First-principles data

Crystal, Case, Theory, Remark, Result
amorphous In-Ga-Zn-O (In:Ga:Zn = 2:1:2), "In atom (bonded to 5 O at 2.04 to 2.37 Å), pristine structure from quench run 4", HSE06 on r²SCAN geometries, "such values missed their lab check, which had only other elements; a learned potential made the glass", quadrupole coupling C_Q of ¹¹⁵In -134 MHz
the aqueous oxidation of the Ge-H bond of Ge(GeH3)F2-H (a cluster model of germanium) by H2O2, "3 further explicit waters, etchant at 1 mol/L, multistep oxidation", r²SCAN-D4/SMD//B3LYP-D4, this method missed its lab check, "Gibbs energy of the reactant complex relative to the separated reactants (25 °C) 20.6 kJ/mol; Gibbs energy of the intermediate relative to the separated reactants (adduct, 25 °C) 32.3 kJ/mol; Gibbs energy of the second transition state relative to the separated reactants (H-O forms, Ge-H breaks and O-O breaks, 25 °C) 87.5 kJ/mol; Gibbs energy of the product complex relative to the separated reactants (25 °C) -369.4 kJ/mol"
Ti substituting for Si at the Σ11 (113)[1-10] symmetric tilt grain boundary in fluorite CoSi2, 2.13 solute atoms per nm², r²SCAN + Landauer transport, this method missed its lab check on pure metals' clean boundaries; may not be converged, specific resistance added to the clean boundary's 0.71 fΩ m²; specific resistance 2.70 fΩ m²; mean electron reflection probability 68.4 %; Landauer conductance per area 0.2534 ×10¹⁵ S/m²
formation of Ta(NH2)(HF)* from Ta(NH3)F* on the N-terminated (10-11) facet of ε-phase TaN, -, RPBE//rev-vdW-DF2, this method puts whole depositions too far uphill, reaction energy (each species adsorbed separately) 1.65 eV
N-for-O substitution at the (100)-plane 180° ferroelectric domain wall in o-phase (Pca2_1) Hf0.5Zr0.5O2, "charge state -1, 3-fold O site, defect position (0.25, 0.75, 0.25) in the cell of the nonpolar parent phase, alternating cation layers along c, tetragonal pattern and polar-layer registry preserved, 1 defect/51 Å² of wall", PBEsol on r²SCAN+rVV10 geometries, "not checked against measurements; uncorrected for its images' field, which can attract the wall", size of its energy difference between the two domains 0.031 eV
gas-phase CBr3I fragmenting into CBr2I and atomic bromine, -, ωB97M-V//ωB97X-D3(BJ), not checked against measurements, bond dissociation energy at 0 K 2.20 eV
monoclinic (P21/c) HfO2 with Sr on 3.12% of the cation sites and compensating vacancies on 1.56% of the O sites, "clamped to the polar phase's (111) plane at +3% biaxial strain, in its own lowest orientation, one quasi-random Hf31SrO63 cell", r2SCAN, not checked against measurements, shortest edge of the pseudocubic cell 4.986 Å; middle edge of the pseudocubic cell 5.166 Å; longest edge of the pseudocubic cell 5.336 Å
gaseous CoCl2(AsH3), name: (arsine)dichlorocobalt, B2GP-PLYP-D3(BJ)//ωB97X-D3(BJ), not checked against measurements, vertical ionization energy 9.48 eV; vertical electron affinity 2.23 eV; adiabatic electron affinity 2.41 eV; anion vertical detachment energy 2.63 eV
surface reaction MoBr(ads) → Mo(ads) + Br(ads) on Si-terminated Mo5Si3(110), -, harmonic transition-state theory on optB88-vdW//rev-vdW-DF2, "the same calculation in rev-vdW-DF2 missed its lab check on barriers; the barrier may be too low, as DFT didn't follow the whole path", "log10 of the forward rate constant in s⁻¹ (200 °C) -1.1; log10 of the forward rate constant in s⁻¹ (300 °C) 1.3; log10 of the forward rate constant in s⁻¹ (400 °C) 3.1; log10 of the backward rate constant in s⁻¹ (300 °C, per site at unit coverages) 5.5"
MoO(NH2)2(g) dissociating to MoO(NH2)(g) and NH2(g), -, r²SCAN-D4//ωB97X-D3(BJ), not checked against measurements; a ground state's spin is unsure, bond dissociation energy at 0 K 3.41 eV
amorphous In-Ga-Zn-O (In:Ga:Zn = 1:4:1), "Zn atom (bonded to 4 O at 1.87 to 2.07 Å), pristine structure from quench run 1", LAK on r²SCAN geometries, such values missed their lab check; a learned potential made the glass, quadrupole coupling C_Q of ⁶⁷Zn 26.8 MHz
amorphous Al2O3 with 7.2×10¹⁴ OH/cm², "full inhibitor layer of trimethylamine (bound by NMe3 → NMe3*), inhibitor coverage 0.9 nm⁻² (molecules), 1.11 nm² cell", r²SCAN+rVV10, another form might fill its gaps; one patch of a glass that a learned potential made; the slab has a lower form; this layer may not form, mean length of the N-Al bonds to the surface 2.10 Å; mean Bader charge of a molecule's largest adsorbed fragment 0.02 e; change in the cell's dipole moment from the uninhibited surface (positive if its positive end points outward) 0.36 e Å